Relaxed structures from a DFT study of these cases:
- solid Al(C13H30N3S)(Me)2 (C13H30N3S has SMILES CC(C)(C)N=S(C)(=NC(C)(C)C)[N-]C(C)(C)C); molecular crystal, an ordered model of a disordered crystal
- gaseous Al(C13H30N3S)(Me)2 (C13H30N3S has SMILES CC(C)(C)N=S(C)(=NC(C)(C)C)[N-]C(C)(C)C); an ordered model of a disordered crystal

They can include metastable forms, forms that only their symmetry keeps from distorting, and reference structures, such as a clean host or a free molecule. Many lattices were held, and may come from another functional.

The crystal (AlC15H36N3S), relaxed in rev-vdW-DF2 with the lattice free:
{"group": "P2_1/c", "cell": {"a": 10.501, "b": 16.31, "c": 23.145, "beta": 92.9}, "sites": [["Al", "4e", 0.1253, 0.598, 0.6117], ["Al", "4e", 0.3895, 0.6658, 0.8893], ["C", "4e", 0.0162, 0.594, 0.3627], ["C", "4e", 0.0302, 0.7207, 0.1235], ["C", "4e", 0.0368, 0.5256, 0.3185], ["C", "4e", 0.0639, 0.166, 0.7625], ["C", "4e", 0.0647, 0.0332, 0.2316], ["C", "4e", 0.085, 0.7035, 0.0644], ["C", "4e", 0.0852, 0.0423, 0.6012], ["C", "4e", 0.0944, 0.1724, 0.3718], ["C", "4e", 0.1088, 0.1947, 0.5985], ["C", "4e", 0.1277, 0.6928, 0.1715], ["C", "4e", 0.148, 0.5692, 0.53], ["C", "4e", 0.1692, 0.5355, 0.2943], ["C", "4e", 0.1818, 0.113, 0.5999], ["C", "4e", 0.2276, 0.6728, 0.8413], ["C", "4e", 0.2333, 0.1521, 0.9575], ["C", "4e", 0.257, 0.1062, 0.545], ["C", "4e", 0.2835, 0.6005, 0.6625], ["C", "4e", 0.3076, 0.1429, 0.9023], ["C", "4e", 0.3157, 0.2043, 0.2066], ["C", "4e", 0.3705, 0.0364, 0.3177], ["C", "4e", 0.3738, 0.0587, 0.9042], ["C", "4e", 0.3783, 0.6902, 0.9724], ["C", "4e", 0.407, 0.0372, 0.4247], ["C", "4e", 0.4095, 0.2101, 0.9005], ["C", "4e", 0.4114, 0.5685, 0.1373], ["C", "4e", 0.4256, 0.1483, 0.1215], ["C", "4e", 0.4265, 0.1022, 0.7401], ["C", "4e", 0.4376, 0.2081, 0.1728], ["C", "4e", 0.4485, 0.6825, 0.2867], ["C", "4e", 0.4679, 0.0163, 0.3677], ["H", "4e", 0.0185, 0.0443, 0.5628], ["H", "4e", 0.0201, 0.7269, 0.0294], ["H", "4e", 0.0221, 0.6546, 0.3418], ["H", "4e", 0.0296, 0.0462, 0.6403], ["H", "4e", 0.0362, 0.195, 0.5623], ["H", "4e", 0.0374, 0.6563, 0.7498], ["H", "4e", 0.0514, 0.5139, 0.7649], ["H", "4e", 0.0579, 0.5675, 0.5034], ["H", "4e", 0.0585, 0.0937, 0.2525], ["H", "4e", 0.0593, 0.2038, 0.6387], ["H", "4e", 0.0733, 0.1062, 0.3733], ["H", "4e", 0.0787, 0.0888, 0.1192], ["H", "4e", 0.0885, 0.5908, 0.3988], ["H", "4e", 0.0892, 0.2309, 0.758], ["H", "4e", 0.0931, 0.7048, 0.2149], ["H", "4e", 0.0987, 0.6372, 0.0581], ["H", "4e", 0.1262, 0.129, 0.7359], ["H", "4e", 0.1352, 0.517, 0.1019], ["H", "4e", 0.1414, 0.1849, 0.3313], ["H", "4e", 0.1461, 0.6265, 0.1681], ["H", "4e", 0.1579, 0.1054, 0.9596], ["H", "4e", 0.1589, 0.6253, 0.8534], ["H", "4e", 0.1611, 0.026, 0.2158], ["H", "4e", 0.1629, 0.1867, 0.4079], ["H", "4e", 0.1736, 0.2467, 0.5923], ["H", "4e", 0.1757, 0.5971, 0.2753], ["H", "4e", 0.1782, 0.7337, 0.0609], ["H", "4e", 0.1794, 0.7324, 0.8465], ["H", "4e", 0.186, 0.009, 0.7597], ["H", "4e", 0.1892, 0.2129, 0.9608], ["H", "4e", 0.19, 0.1096, 0.5067], ["H", "4e", 0.1941, 0.5087, 0.5258], ["H", "4e", 0.2113, 0.6142, 0.5099], ["H", "4e", 0.2186, 0.7256, 0.168], ["H", "4e", 0.2324, 0.2268, 0.1808], ["H", "4e", 0.2438, 0.6651, 0.7949], ["H", "4e", 0.2454, 0.5293, 0.3282], ["H", "4e", 0.2636, 0.6161, 0.7076], ["H", "4e", 0.2828, 0.0003, 0.3219], ["H", "4e", 0.2981, 0.14, 0.2181], ["H", "4e", 0.3001, 0.1438, 0.9954], ["H", "4e", 0.3047, 0.0092, 0.9109], ["H", "4e", 0.3092, 0.0479, 0.5432], ["H", "4e", 0.3107, 0.6483, 0.9927], ["H", "4e", 0.3202, 0.0003, 0.43], ["H", "4e", 0.3246, 0.2395, 0.2472], ["H", "4e", 0.3263, 0.1566, 0.5421], ["H", "4e", 0.3348, 0.5413, 0.6634], ["H", "4e", 0.3424, 0.1641, 0.0927], ["H", "4e", 0.3427, 0.747, 0.4798], ["H", "4e", 0.3443, 0.5588, 0.0999], ["H", "4e", 0.3453, 0.102, 0.3185], ["H", "4e", 0.3512, 0.6466, 0.6472], ["H", "4e", 0.3588, 0.137, 0.7653], ["H", "4e", 0.3594, 0.683, 0.3098], ["H", "4e", 0.361, 0.5548, 0.1768], ["H", "4e", 0.3648, 0.2288, 0.4005], ["H", "4e", 0.3796, 0.1023, 0.4255], ["H", "4e", 0.4076, 0.0227, 0.2751], ["H", "4e", 0.4099, 0.0364, 0.7468], ["H", "4e", 0.4142, 0.0848, 0.1367], ["H", "4e", 0.4225, 0.0472, 0.864], ["H", "4e", 0.4368, 0.7246, 0.2495], ["H", "4e", 0.4379, 0.6339, 0.1384], ["H", "4e", 0.446, 0.0567, 0.9406], ["H", "4e", 0.4623, 0.2046, 0.8607], ["H", "4e", 0.4627, 0.6201, 0.2699], ["H", "4e", 0.4705, 0.6841, 0.997], ["H", "4e", 0.4741, 0.618, 0.7475], ["H", "4e", 0.4742, 0.0254, 0.4617], ["H", "4e", 0.4779, 0.2059, 0.938], ["H", "4e", 0.4887, 0.6508, 0.4042], ["N", "4e", 0.0144, 0.6891, 0.6258], ["N", "4e", 0.0186, 0.0525, 0.8502], ["N", "4e", 0.2304, 0.1521, 0.8469], ["N", "4e", 0.2593, 0.1064, 0.6554], ["N", "4e", 0.4653, 0.2101, 0.6483], ["N", "4e", 0.4929, 0.5731, 0.8705], ["S", "4e", 0.0872, 0.1392, 0.8375], ["S", "4e", 0.4019, 0.1231, 0.6643]]}

A free molecule (1 Al, 15 C, 36 H, 3 N and 1 S atoms), relaxed in rev-vdW-DF2:
56
pbc="F F F"
H -0.871 0.99 2.297
H 0.123 0.617 3.731
H 0.086 -0.507 2.347
H 2.675 -0.365 2.312
H 2.649 0.809 3.65
H 3.454 1.224 2.108
H 2.082 3.327 2.003
H 1.303 2.867 3.546
H 0.307 3.265 2.121
H 1.749 -2.075 1.806
H 2.35 -3.574 1.052
H 0.594 -3.254 1.144
H 3.113 -1.091 -1.637
H 3.788 -2.187 -0.418
H 3.171 -0.59 0.077
H 0.444 -3.661 -1.341
H 2.207 -3.903 -1.45
H 1.404 -2.675 -2.475
H -3.745 0.475 -0.716
H -4.036 2.202 -0.393
H -3.27 1.173 0.857
H -1.139 2.288 -2.759
H -2.841 2.723 -2.51
H -2.394 1.021 -2.813
H -1.444 2.884 0.979
H -2.11 3.837 -0.371
H -0.422 3.264 -0.427
H -2.016 -1.871 1.791
H -2.149 -3.348 0.813
H -3.43 -2.135 0.75
H -3.015 -1.586 -2.742
H -1.918 -2.966 -2.683
H -1.344 -1.41 -3.311
H 0.989 2.154 -2.055
H 0.695 0.523 -2.794
H 2.269 0.904 -1.976
N 1.336 1.291 0.545
N 0.488 -1.147 -0.48
N -1.109 0.533 -0.499
C 0.082 0.556 2.631
C 2.593 0.703 2.555
C 1.237 2.783 2.449
C 1.58 -2.789 0.988
C 3.001 -1.438 -0.599
C 1.408 -3.146 -1.48
C -3.333 1.371 -0.224
C -2.083 1.949 -2.31
C -1.443 2.999 -0.114
C 1.28 1.304 2.028
C 1.628 -2.09 -0.382
C -1.947 1.72 -0.791
C -2.334 -2.259 0.808
C -1.97 -1.873 -2.529
C 1.188 1.077 -1.984
Al -1.418 -1.364 -0.696
S 0.509 0.469 -0.429
